Computed values

1. w-boron nitride (#186), Ga replacing B, 1 in 36: evGW0@r2SCAN theoretical maximum bandgap in the neighbourhood of the Fermi energy 6.712 eV, theoretical HOMO-LUMO energy gap ΔEHL 6.712 eV [lab value: undoped BN (hexagonal, P63/mmc): band gap 5.8 eV (direct)]
2. Hg2Mg2Zn2SSe5 (#8): PET-OMAD-S (machine-learned potential) bulk elastic modulus 53 GPa
3. Zr3TaSe8, P replacing Se (site 4 of 4) in a sheet, 6.25% P: mBEEF D(E) averaged from about 0.4 eV below to about 0.4 eV above EF 0.262 states/eV per atom
4. Sr2CaMoN4 (#31), neutral antisite Ca on the Sr sublattice, 32-atom cell, from the pure elements: r2SCAN+D3(BJ)-ATM defect formation enthalpy ΔHf -0.34 eV
5. WTe2 (Pmn21): mBEEF D(E) averaged from about 0.4 eV below to about 0.4 eV above EF 0.222 states/eV per atom
6. Ta3WMo8 (P1), Ti substituting for Mo (site 1 of 8), 1 in 16: rev-vdW-DF2 D(E) averaged from about 0.4 eV below to about 0.4 eV above EF 0.539 states/eV per atom
7. Sn3Se3S, free-standing 2D crystal: r²SCAN EA 4.68 eV
8. La2AlSi (Pmc21), As substituting for Si, 1 in 8: HSEsol D(E) averaged from about 0.4 eV below to about 0.4 eV above EF 0.704 states/eV per atom
9. Rb2TeO2F4 (C2/m): HISS effective mass of electrons 0.72 m0
10. yttrium titanium oxysulfide (#139), (101) slab, 7.4 Å film: r2SCAN+rVV10 surface formation energy 1.20 J/m²
11. AcBr2I (#63), (001) slab, 9.5 Å film: r²SCAN theoretical electronic band gap 3.85 eV
12. AgZn5 (P-62m), neutral B interstitial, 36-atom cell: r2SCAN+rVV10 D(E) averaged from about 0.4 eV below to about 0.4 eV above EF 0.200 states/eV per atom